a-InGaZnO₄ (cooling rate 270 K/ps), In atom (neighbours O at 2.11, 2.16, 2.21 and 2.23 Å; nearest metal Zn at 2.86 Å; 3.44 Å from the defect) with the most spin in its sphere at an O vacancy holding one H (charge 0; as H on metal; the missing O was bonded to 1 In and 2 Ga; nearest metals Ga at 1.7 Å, Ga at 1.7 Å, Zn at 2.9 Å, In at 3.4 Å and Zn at 3.5 Å); DFT-r2SCAN (remark: not checked against measurements; a learned potential made the glass; this method's Ga and In couplings were 30 to 70% too small in two measured radicals; the isotropic part lacks core polarization; this form is never the stable one in HSE06); a_iso(¹¹⁵In) 3724 MHz; A_min(¹¹⁵In) (hyperfine principal value of smallest magnitude) 3644 MHz; second-strongest principal hyperfine coupling to the indium-115 nucleus 3648 MHz; principal value of A(¹¹⁵In) with the largest magnitude 3880 MHz